DFT results

Q: What does r2SCAN give for tetragonal Pd12InBi3 (P4/mmm)?
A: The volumetric mass density is 12.38 g cm⁻³, the signed distance to the hull of all other phases (positive above) is 10 meV atom⁻¹, the cohesive energy is 3.94 eV atom⁻¹ and the D(E_F) is 0.48 per eV per atom.

Q: What does r2SCAN0 give for Sr16SbSi7O32 (P1)?
A: The average volume per atom is 14.1 A^3/atom.

Q: What does r2SCAN give for a (110)-oriented surface of chalcopyrite CuInSe2 (I-42d) (remark: on (110), O next to In, H to Se)?
A: The DFT-r2SCAN reaction barrier for H2O dissociation from the adsorbed molecular precursor is 1.07 eV, the r2SCAN E_act for surface dissociation of H2O (gas-phase initial state) is 0.22 eV, the r²SCAN co-adsorption energy of adjacent H2O fragments is 0.06 eV and the transition-state (TS) energy for H2O splitting at the r2SCAN level is 0.22 eV.

Task: estimate the r2SCAN result for orthorhombic Cu5As2 (Ibam).
Answer: volumetric mass density 8.27 g cm⁻³, signed distance to the hull of all other phases (positive above) 46 meV atom⁻¹, cohesive energy 3.55 eV atom⁻¹ and D(E_F) 0.30 per eV per atom
Measurements on Cu5As2 (koutekite, hexagonal, P63/mmc) find a density of 8.38 g/cm³ (calculated from unit cell, X-ray).

Task: estimate the r2SCAN+rVV10 result for a (010)-oriented surface of orthorhombic SrCa2CdO4 (Cmmm) (atoms: as cut) (remark: from the mean of two faces 0.6 eV apart).
Answer: semilocal ionization energy 4.39 eV and EA (semi-local DFT) 1.22 eV

Q: What does r2SCAN give for the (102) surface of LaAgF4 (P4/mmm)?
A: The E_surf is 0.47 J/m².

Q: What does RPBE give for a (112)-oriented surface of orthorhombic Mn2FeAl (Imm2)?
A: The adsorption energy of intact N2 (RPBE) is -0.44 eV.

Task: estimate the r2SCAN result for orthorhombic La2PdCu3 (Pmma).
Answer: magnetization M 0.00 Bohr magnetons per atom

Task: estimate the r2SCAN result for a (10-12)-oriented surface of hexagonal Nb2Be3Al (P63/mmc).
Answer: E_surf 2.65 J/m²

Q: What does r2SCAN+rVV10 give for Zn2Sn2As3P (C2)?
A: The heat of formation is -0.25 eV atom⁻¹.

Task: estimate the r2SCAN result for orthorhombic SrMgAu (Pnma).
Answer: average volume per atom 26.2 A^3/atom

Task: estimate the r2SCAN+rVV10 result for Te2SeO7 (Pmn21).
Answer: average volume per atom 15.1 A^3/atom

Task: estimate the r2SCAN result for tetragonal Nb5Si3 (I4/mcm).
Answer: shear modulus G 135 GPa and elastic modulus 331 GPa
Experimentally, it has a Young's modulus of 330 GPa.

Q: What does r2SCAN+rVV10 give for tetragonal Ga2SiS (I-42d)?
A: The crystal elongation from the Wulff construction is 1.13, the Wulff shape flatness is 1, the Wulff area ratio A_{hkl}/A_total for the dominant form is 35 %, the weighted surface energy γ̄ (Wulff shape) is 0.95 J/m², the formation energy of a 5 nm nanoparticle is -0.175 eV atom⁻¹ and the equilibrium crystal shape (ECS) sphericity Ψ is 0.965.

Q: What does the study of a defect (r2SCAN, against HSE06's band edges, with one trapped carrier's self-interaction removed) give for the point defect Be_Al in monoclinic AlTaO4 (C2/m)?
A: The defect formation energy at mid-gap under the most favorable growth conditions is 1.11 eV.

Q: What does r2SCAN+U give for ZnCo3Fe8O16 (P-4m2)?
A: The heat of formation is -1.62 eV atom⁻¹.